Computed values

We ran r2SCAN+rVV10 + harmonic transition-state theory on rescaled r2SCAN geometries and vibrations on P_i diffusion in NbAl3 (niobium trialuminide) (I4/mmm) (along the fastest axis, parallel to the (001) plane, PH3 and H2 partial pressures of 1 bar each, dilute-solution approximation, compound formation neglected) (remark: not checked against measurements) and found that its log₁₀ of the permeability Φ (atoms m⁻¹ s⁻¹) at 100 °C is -39.6, its log₁₀ of the permeability Φ (atoms m⁻¹ s⁻¹) at 400 °C is -11.6 and its log₁₀ of the permeability Φ (atoms m⁻¹ s⁻¹) at 800 °C is 1.6.